First-principles data

bismuth aluminum fluoride (BiAlF6) (space group R-3), P = 12 GPa / HSE06 (remark: without LO-TO splitting) / highest-frequency Γ mode without LO–TO splitting 626 cm^-1